DFT results

At the DFT-r2SCAN level, an O vacancy with added 2 H near the interface of amorphous Al2O3 on amorphous SiO2 (5.2 Å into the amorphous Al2O3 from interface 1) (remark: one site in one model; one charge is only metastable; the glass itself may hold the carrier; the passivant doesn't stay bonded at the defect; includes a wider rearrangement of the stack; an unsure charge correction; the same calculation in HSE06 missed its lab check) shows a transition level above valence band of amorphous Al2O3 (+3/+2) of -0.31 eV.